Simulation summary

DFT (PBEsol) run on MgHfAs2 in No. 12 finished: density of states within about 0.4 eV of the Fermi level = 0.205 states/eV per atom
r²SCAN+D3(BJ)-ATM run on copper(II) sulphide in No. 186, -1.2% biaxial strain parallel to (0001) finished: density of states within about 0.4 eV of the Fermi level = 0.739 states/eV per atom, energy relative to the unstrained cell = 2.033 meV/atom, mean in-plane stress, positive in tension = -1.494 GPa
PBEsol+SOC run on GdCoSi3 in No. 42 finished: density of states within about 0.4 eV of the Fermi level = 0.370 states/eV per atom, largest spin moment on one atom = 6.695 μB, largest orbital moment on one atom, in size = 0.066 μB
DFT (PBEsol) run on LaNb2Ru3 in P4/mmm finished: density of states within about 0.4 eV of the Fermi level = 0.691 states/eV per atom, highest zone-centre vibration of the computed cell = 256.0 cm⁻¹
HSE06 hybrid DFT run on MgYScPt2 in No. 22 finished: density of states within about 0.4 eV of the Fermi level = 0.535 states/eV per atom
HSEsol run on Sc4Au6CuPd in No. 107 finished: density of states within about 0.4 eV of the Fermi level = 0.307 states/eV per atom
HISS run on Th4SiGe3Se4 in No. 12 finished: density of states within about 0.4 eV of the Fermi level = 0.123 states/eV per atom
DFT (PBEsol) run on Hf2RuZn in No. 123 finished: density of states within about 0.4 eV of the Fermi level = 0.479 states/eV per atom
HSE06 hybrid DFT run on NbW2Mo9 in Immm finished: density of states within about 0.4 eV of the Fermi level = 0.430 states/eV per atom
DFT (PBEsol) run on CdInPd3Si in No. 160 finished: density of states within about 0.4 eV of the Fermi level = 0.416 states/eV per atom, highest zone-centre vibration of the computed cell = 414.2 cm⁻¹
HSE06 hybrid DFT run on YAg2In in No. 225 finished: density of states within about 0.4 eV of the Fermi level = 0.287 states/eV per atom
r²SCAN-L run on Pt6SiGe3 in No. 12 finished: density of states within about 0.4 eV of the Fermi level = 0.355 states/eV per atom
r²SCAN+SOC run on Ir6Cd3Al2Ga in No. 65 finished: density of states within about 0.4 eV of the Fermi level = 0.429 states/eV per atom, energy of mixing from Ir2CdAl and Ir2CdGa in the P4/mmm structure = 1.045 meV/atom
r2SCAN meta-GGA run on Sr2AgSn in C2 finished: density of states within about 0.4 eV of the Fermi level = 0.678 states/eV per atom, highest zone-centre vibration of the computed cell = 138.6 cm⁻¹
DFT (PBEsol) run on AgAuCuSbSe4 in No. 82 finished: density of states within about 0.4 eV of the Fermi level = 0.464 states/eV per atom, shear modulus (Hill average) = 12.16 GPa, Young's modulus (Hill average) = 34.27 GPa, highest zone-centre vibration of the computed cell = 195.9 cm⁻¹, energy of mixing from Ag2CuSbSe4 and Au2CuSbSe4 in the I-42m structure = 1.551 meV/atom, Poisson's ratio (Hill average) = 0.409
DFT-LDA run on Cu2CdGeSe2Te2 in No. 42 finished: density of states within about 0.4 eV of the Fermi level = 0.157 states/eV per atom
BLYP run on Sc2Sb in P4/nmm finished: density of states within about 0.4 eV of the Fermi level = 0.892 states/eV per atom
r²SCAN+rVV10 run on CuAgAl10 in No. 12 finished: density of states within about 0.4 eV of the Fermi level = 0.363 states/eV per atom
WC run on Nb3Mo2Rh in No. 123 finished: density of states within about 0.4 eV of the Fermi level = 0.734 states/eV per atom
TM run on SrMgPdSi2 in No. 22 finished: density of states within about 0.4 eV of the Fermi level = 0.349 states/eV per atom
MS-PBEl run on IrPtAg2Cu6 in No. 6 finished: density of states within about 0.4 eV of the Fermi level = 0.426 states/eV per atom
HSE06 hybrid DFT run on Ba5CaGa2O2 in No. 139 finished: density of states within about 0.4 eV of the Fermi level = 0.511 states/eV per atom, shear modulus (Hill average) = 21.39 GPa, Young's modulus (Hill average) = 53.18 GPa, highest zone-centre vibration of the computed cell = 371.7 cm⁻¹, Poisson's ratio (Hill average) = 0.243, longitudinal speed of sound in a polycrystal = 3.598 km/s
WC run on Ti2RhAl8 in No. 123 finished: density of states within about 0.4 eV of the Fermi level = 0.461 states/eV per atom
SG4 run on Zr3Ti5N4 in No. 44 finished: density of states within about 0.4 eV of the Fermi level = 0.534 states/eV per atom, energy of mixing from Zr2N and Ti2N in the P42/mnm structure = 42.17 meV/atom